First-principles data

1. clean surface of Al2O3 in the amorphous phase, surface Al atom (bonded to 5 O, and to N of the adsorbate; 0.9 Å below the adsorbate-free surface's top heavy atom) beside reacted SiMe3(NMe2) (split into C4H12NSi (on Al and O) and CH3 (on Al)), coverage 0.90 per nm²: PBEsol ΔSCF on r²SCAN+rVV10 geometries (remark: its lab check passed, but had no case like this; one small patch, and a learned potential made the glass; other products may be lower) Al 2p3/2 CLS relative to the substrate component 0.18 eV